Calculated properties

According to HSE06, V_Ga near the interface of Al2O3 on Ga-terminated GaAs(001) (interface 1 (Al2O3 on the upper cation-terminated (001) face of GaAs), 6.1 Å into GaAs, bonded to 4 As) (remark: one site in one model; a metastable level; the defect moves or rebonds away from this site; not converged with the cell's size; a broken-symmetry spin state; this method missed its lab check; includes rebonding) has a vertical CTL from q = 0 to q = -1 with respect to the GaAs VBM of 1.38 eV, an E_relax after vertical transition (0 → -1) of 1.06 eV and a mass-weighted structural difference between the equilibrium geometries in charge states 0 and -1 of 20.4 amu^½ Å.